DFT results

r2SCAN meta-GGA run on SrCaCd2P3 [Cm] finished: ΔH_f = -0.9 eV per atom
HSE06 hybrid DFT run on Ti2Rh4Ni2B [I4/mmm] (remark: doubtful: it includes the strain energy of another functional's geometry) finished: ΔH_f = -0.8 eV per atom
vdW-DF2 run on Zr2N2O [I4/mmm] (remark: doubtful: it includes the strain energy of another functional's geometry) finished: ΔH_f = -2.3 eV per atom
r2SCAN meta-GGA run on TaPt8 [I4/mmm] finished: ΔH_f = -0.4 eV per atom
HSE06 hybrid DFT run on HfZr2TiN4 [C2/m] (remark: doubtful: it includes the strain energy of another functional's geometry) finished: ΔH_f = -1.8 eV per atom
DFT (PBEsol) run on MnFe5Pt2Ni8 [P1] finished: ΔH_f = -0.1 eV per atom
r2SCAN+rVV10 run on SrMgPdSi2 [I-4m2] finished: ΔH_f = -0.6 eV per atom
PET-OMat-S (machine-learned potential) run on Pt2Ni3GeSi3 [Amm2] finished: ΔH_f = -0.4 eV per atom